Computed values

| compound | space group | theory | B_0 [GPa] |
|---|---|---|---|
| Cd2PbZnSe4 | I-42m | GGA-PBEsol | 48 |